MgHg4SeTe4 [Imm2, orthorhombic], neutral vacancy on the Hg sublattice (VHg) (site 4 of 4), 30-atom supercell; LDA; calculated largest energy gap near the Fermi level: 0.303 eV; calculated energy of the lowest unoccupied state relative to the highest occupied state: 0.000 eV